Computed values

1. CdSnO₃ [C2/m, no. 12], (100) slab, t_film = 17.4 Å: optB88-vdW specific surface energy 0.8 J/m2
2. arsenopyrite (FeAsS), (010) slab, t_film = 8.4 Å: DFT (PBEsol) (remark: doubtful) specific surface energy 1.5 J/m2
3. α-Co, (0001) slab, t_film = 18.1 Å: WC (remark: doubtful: it includes the strain energy of another functional's geometry) specific surface energy 2.5 J/m2 [measured: Co (β (HCP), P63/mmc): mean surface energy 2.1 J/m²]
4. β-Si₃N₄ [P6₃/m, no. 176], (0001) slab, t_film = 7.3 Å: DFT (r2SCAN) (remark: doubtful: it includes the strain energy of another functional's geometry) specific surface energy 3.0 J/m2 [measured: Si3N4 (phase not stated): mean surface energy 1.8 J/m² (clean powder)]
5. ZnAs [Pbca, no. 61], (010) slab, t_film = 11.0 Å: vdW-DF2 (remark: doubtful: it includes the strain energy of another functional's geometry) specific surface energy 0.5 J/m2
6. Zn₂SeTe [P3m1, no. 156], (112̄0) slab, t_film = 6.3 Å: DFT (PBE) specific surface energy 0.2 J/m2
7. Ta₃Nb₂C₅ [Immm, no. 71], (010) slab, t_film = 6.7 Å: DFT (PBEsol) specific surface energy 1.8 J/m2
8. FeNiB2 [P21/m], (010) surface, 7.5 Å film: DFT (PBEsol) (remark: doubtful) specific surface energy 3.3 J/m2
9. zinc-blende CdTe [F-43m], (110) surface, 9.1 Å film: DFT (PBEsol) (remark: doubtful: it includes the strain energy of another functional's geometry) specific surface energy 0.3 J/m2
10. CoSe [P63/mmc], (11-20) surface, 5.3 Å film: SevenNet-l3i5 (machine-learned potential) specific surface energy 0.5 J/m2
11. NbReSi [P6̄2m, no. 189], (101̄0) slab, t_film = 11.9 Å: DFT (PBE) specific surface energy 2.6 J/m2
12. W2C [Pbcn], (001) surface, 5.2 Å film: AM05 (remark: doubtful: it includes the strain energy of another functional's geometry) specific surface energy 3.6 J/m2
13. anatase TiO2 [I41/amd], (110) surface, 6.6 Å film: Buckingham (force field) specific surface energy 2.2 J/m2 [measured: TiO2 (anatase, I41/amd): mean surface energy 0.74 J/m² (anhydrous surface)]
14. anti-CdI2-type Ag₂F, (112̄0) slab, t_film = 4.6 Å: r2SCAN+SOC (remark: doubtful: it includes the strain energy of another functional's geometry) specific surface energy 0.9 J/m2
15. Fe2PtNi9 [P-3m1], (0001) surface, 18.6 Å film: PET-OMat-S (machine-learned potential) specific surface energy 2.2 J/m2
16. W, (110) slab, t_film = 11.3 Å: optB88-vdW (remark: doubtful: it includes the strain energy of another functional's geometry) specific surface energy 3.3 J/m2 [measured: W (Im-3m): mean surface energy 2.8 J/m² (solid-vapor surface)]
17. SiC [P6₃/mmc, no. 194], (101̄0) slab, t_film = 12.4 Å: DFT (r2SCAN) (remark: doubtful: it includes the strain energy of another functional's geometry) specific surface energy 3.3 J/m2 [measured: SiC (phase not stated): mean surface energy 2.8 J/m² (ceramic)]
18. CaMnCoP₂ [I4̄m2, no. 119], (100) slab, t_film = 7.6 Å: rev-vdW-DF2 (remark: doubtful: it includes the strain energy of another functional's geometry) specific surface energy 2.0 J/m2
19. LaNi₂P₂ [I4/mmm, no. 139], (100) slab, t_film = 5.9 Å: DFT-LDA (remark: doubtful: it includes the strain energy of another functional's geometry) specific surface energy 1.6 J/m2
20. HfSiC₂ [P3m1, no. 156], (112̄0) slab, t_film = 8.3 Å: DFT (r2SCAN) (remark: doubtful: it includes the strain energy of another functional's geometry) specific surface energy 1.6 J/m2
21. MgSiO₃ [C2/m, no. 12], (100) slab, t_film = 12.6 Å: rigid-ion Morse (force field) specific surface energy 0.9 J/m2
22. CuNiSeTe [R3m], (11-20) surface, 7.3 Å film: BLYP (remark: doubtful: it includes the strain energy of another functional's geometry) specific surface energy -0.1 J/m2
23. Ni₂GeSi [P2₁, no. 4], (001) slab, t_film = 13.8 Å: PET-OMat-S (machine-learned potential) specific surface energy 0.7 J/m2
24. YScInN₃ [P3m1, no. 156], (112̄0) slab, t_film = 8.4 Å: SevenNet-l3i5 (machine-learned potential) specific surface energy 1.8 J/m2